crystal  case  functional  remark  ionization potential (IP) [eV]
germanium monoselenide  atomically thin sheet, using the GeS cell parameters  GGA-PBEsol  -  3.64
SnSSe  sheet  r²SCAN  doubtful  6.69
GeSb₂STe₃  atomically thin sheet, uniaxial strain ε_yy = +1.5%, y in-plane and ⊥ shortest lattice vector  GGA-PBE  doubtful  4.98
zirconium(IV) sulfide  atomically thin sheet, uniaxial ε = -1.5% along the shortest lattice translation  SCAN  -  6.73
Li3ScGa2S6  sheet  GGA-PBE  -  6.94
GeBi2Te4  sheet  GGA-PBEsol  -  5.17
ZrSSe  sheet, on the lattice of SnSSe  PBEsol+SOC  -  5.81
WSSe  atomically thin sheet  SCAN  doubtful  6.03
GeNBr  sheet, on the lattice of TiNBr  HSE  -  7.44
AgPb₄O₄Cl  atomically thin sheet, +0.5% in-plane biaxial strain  GGA-PBE  -  5.66
Pb₃GeSSe₂Te  atomically thin sheet  HSEsol  doubtful  5.03
gallium(II) telluride  atomically thin sheet, +1.5% in-plane biaxial strain  GGA-PBEsol  -  5.29
ZnGeBr₆  atomically thin sheet  r²SCAN  -  7.28
BiSbSTe₂  atomically thin sheet  GGA-PBE  -  5.13
Ge3BiSb5Te12  sheet  GGA-PBEsol  -  4.91
HfZrSe10  sheet  r2SCAN+SOC  -  5.27
germanium monophosphide  atomically thin sheet  HSE  -  6.01
BiSbTe₃  atomically thin sheet  r2SCAN+D4  doubtful  5.26
antimony(III) selenide  atomically thin sheet  MS2  -  5.32
germanium(II) sulfide  atomically thin sheet  GGA-PBE  doubtful: it relaxed to a cell whose proportions differ from the given one's by over 8%  5.07
InGaS₂  atomically thin sheet, +0.5% in-plane biaxial strain  HSE  doubtful  7.05
tin(IV) selenide  atomically thin sheet, +2.4% in-plane biaxial strain  GGA-PBE  -  6.24
Sb₂SeTe₂  atomically thin sheet, uniaxial ε = +2% along the shortest lattice translation  r²SCAN  -  5.21
Sb2S3  sheet  r²SCAN  -  6.05